DFT results

With r2SCAN, we obtain for one additional He atom incorporated in an amorphous W₂N matrix (in one cell, at the highest saddle of the easiest endless path, with nearby atoms W 1.74, N 1.86, N 1.98 Å away) (remark: a learned potential made the glass; no mode is imaginary here, as the unstable one also moves the host) a lowest of the three He vibrational frequencies with host atoms fixed of 121 cm⁻¹, a ν2 of He (fixed host, ν1 ≤ ν2 ≤ ν3) of 803 cm⁻¹ and a highest of the three normal-mode frequencies of helium in a rigid host of 1187 cm⁻¹.